First-principles data

Calculations on LiBF4 (lithium borofluoride) [C2221, No. 20] with r2SCAN meta-GGA yield an ε∞ of 1.64, a lowest Γ-point optical vibrational wavenumber of 33 cm⁻¹ and a highest optical phonon frequency for q → 0 including the nonanalytic term of 1178 cm⁻¹. With r2SCAN meta-GGA, we obtain for CsTlO2 [C2/c, No. 15] an ε∞ of 3.56, a lowest Γ-point optical vibrational wavenumber of 56 cm⁻¹ and a highest optical phonon frequency for q → 0 including the nonanalytic term of 628 cm⁻¹. With r2SCAN meta-GGA, we obtain for cubic caesium lead chloride [Pm-3m, No. 221] an ε∞ of 3.62. Calculations on TaNbO3Cl4 [P1, No. 1] with r2SCAN meta-GGA yield an ε∞ of 3.90. Calculations on Rb2U3O8(IO3)4 [P-1, No. 2] with r2SCAN meta-GGA yield an ε∞ of 3.65, a lowest Γ-point optical vibrational wavenumber of 42 cm⁻¹, a highest optical phonon frequency for q → 0 including the nonanalytic term of 934 cm⁻¹, a lowest polar phonon frequency of 42 cm⁻¹ and a static birefringence of 2.26. With r2SCAN meta-GGA, we obtain for ordered As2Te1.5S1.5 [P21, No. 4] an ε∞ of 10.67. With r2SCAN meta-GGA, we obtain for CsAsTeO6 [P312] an ε∞ of 2.94, a lowest Γ-point optical vibrational wavenumber of 54 cm⁻¹ and a highest optical phonon frequency for q → 0 including the nonanalytic term of 744 cm⁻¹. Calculations on LuAlO3 [P63/mmc] with r2SCAN meta-GGA yield an ε∞ of 3.59, a lowest Γ-point optical vibrational wavenumber of 83 cm⁻¹, a highest optical phonon frequency for q → 0 including the nonanalytic term of 850 cm⁻¹ and an average frequency ω_avg of the polar lattice vibrations of 215 cm⁻¹. Calculations on SrPb3O6 [R3, No. 146] with r2SCAN meta-GGA yield an ε∞ of 6.86, a lowest Γ-point optical vibrational wavenumber of 84 cm⁻¹, a highest optical phonon frequency for q → 0 including the nonanalytic term of 600 cm⁻¹ and an average frequency ω_avg of the polar lattice vibrations of 147 cm⁻¹. With r2SCAN meta-GGA, we obtain for B-divanadium pentoxide [C2/c, No. 15] an ε∞ of 8.09. Measurements on V2O5 (Pmmn) find an electronic permittivity of 4. With r2SCAN meta-GGA, we obtain for LiZnI6Br [P1, No. 1] an ε∞ of 4.67, a lowest Γ-point optical vibrational wavenumber of 18 cm⁻¹ and a highest optical phonon frequency for q → 0 including the nonanalytic term of 245 cm⁻¹. Calculations on HgAlS2 [P-1, No. 2] with r2SCAN meta-GGA yield an ε∞ of 6.04. Calculations on RbB2F7 [P-1, No. 2] with r2SCAN meta-GGA yield an ε∞ of 1.84. With r2SCAN meta-GGA, we obtain for BaBeSiO4 [Cm, No. 8] an ε∞ of 2.82, a lowest Γ-point optical vibrational wavenumber of 59 cm⁻¹ and a highest optical phonon frequency for q → 0 including the nonanalytic term of 1064 cm⁻¹. Calculations on NaBiS2 (sodium bismuth disulfide) [C2/c, No. 15] with r2SCAN meta-GGA yield an ε∞ of 9.34, a lowest Γ-point optical vibrational wavenumber of 53 cm⁻¹, a highest optical phonon frequency for q → 0 including the nonanalytic term of 289 cm⁻¹ and an average frequency ω_avg of the polar lattice vibrations of 107 cm⁻¹. Calculations on NaInTe2 [I4/mcm, No. 140] with r2SCAN meta-GGA yield an ε∞ of 8.19. Calculations on KF3 [R-3m, No. 166] with HSE06 hybrid DFT yield an ε∞ of 2.38, a lowest Γ-point optical vibrational wavenumber of 97 cm⁻¹ and a highest optical phonon frequency for q → 0 including the nonanalytic term of 649 cm⁻¹. Calculations on CaCN2 (calcium carbodiimide) [R-3m, No. 166] with r2SCAN meta-GGA yield an ε∞ of 3.20, a lowest Γ-point optical vibrational wavenumber of 249 cm⁻¹ and a highest optical phonon frequency for q → 0 including the nonanalytic term of 2221 cm⁻¹. Calculations on CsNa2Li2Cl5 [Amm2, No. 38] with r2SCAN meta-GGA yield an ε∞ of 2.38, a lowest Γ-point optical vibrational wavenumber of 40 cm⁻¹, a highest optical phonon frequency for q → 0 including the nonanalytic term of 429 cm⁻¹ and an average frequency ω_avg of the polar lattice vibrations of 115 cm⁻¹. With r2SCAN meta-GGA, we obtain for LiAsTe2 [R-3m] an ε∞ of 20.28. With r2SCAN meta-GGA, we obtain for K2ScTcO6 [Fm-3m, No. 225] an ε∞ of 6.11, a wavenumber of the softest optical phonon of 143 cm⁻¹, a highest optical phonon frequency for q → 0 including the nonanalytic term of 847 cm⁻¹, a largest principal refractive index of 2.47 and a largest principal Born effective charge of Sc of 6.54 e. With r2SCAN meta-GGA, we obtain for Na2CdSnS4 [I-42m, No. 121] an ε∞ of 4.11, a lowest Γ-point optical vibrational wavenumber of 62 cm⁻¹ and a highest optical phonon frequency for q → 0 including the nonanalytic term of 370 cm⁻¹. Calculations on orthorhombic dicalcium germanide with r2SCAN meta-GGA yield an ε∞ of 12.82, a lowest Γ-point optical vibrational wavenumber of 74 cm⁻¹ and a highest optical phonon frequency for q → 0 including the nonanalytic term of 231 cm⁻¹. With r2SCAN meta-GGA, we obtain for α-calcium pentafluoroaluminate [C2/c, No. 15] an ε∞ of 1.96, a lowest Γ-point optical vibrational wavenumber of 47 cm⁻¹ and a highest optical phonon frequency for q → 0 including the nonanalytic term of 800 cm⁻¹. Calculations on Rb3NbTe4 [Pnma, No. 62] with r2SCAN meta-GGA yield an ε∞ of 4.97. Calculations on CaZn(SCN)4 [I-4, No. 82] with r2SCAN meta-GGA yield an ε∞ of 3.13, a lowest Γ-point optical vibrational wavenumber of 64 cm⁻¹ and a highest optical phonon frequency for q → 0 including the nonanalytic term of 2204 cm⁻¹. With r2SCAN meta-GGA, we obtain for Cd4Te6O13Cl6 [P-1, No. 2] an ε∞ of 4.23. With r2SCAN meta-GGA, we obtain for Cs2Pd3Se4 [Fmmm, No. 69] an ε∞ of 6.82. Calculations on LiMgVO4 [Cmcm, No. 63] with r2SCAN meta-GGA yield an ε∞ of 3.26, a lowest Γ-point optical vibrational wavenumber of 9 cm⁻¹, a highest optical phonon frequency for q → 0 including the nonanalytic term of 966 cm⁻¹, a lowest polar phonon frequency of 121 cm⁻¹ and a static birefringence of 1.86. Calculations on elpasolite Cs2LiYCl6 [Fm-3m] with r2SCAN meta-GGA yield an ε∞ of 2.87. With HSE06 hybrid DFT, we obtain for Y2HfO5 [Cmcm, No. 63] an ε∞ of 3.37, a lowest Γ-point optical vibrational wavenumber of 75 cm⁻¹ and a highest optical phonon frequency for q → 0 including the nonanalytic term of 778 cm⁻¹. Calculations on Na4Cr2O8·3H2O [Fdd2, No. 43] with r2SCAN meta-GGA yield an ε∞ of 2.63, a lowest Γ-point optical vibrational wavenumber of 49 cm⁻¹, a highest optical phonon frequency for q → 0 including the nonanalytic term of 3588 cm⁻¹ and an average frequency ω_avg of the polar lattice vibrations of 147 cm⁻¹.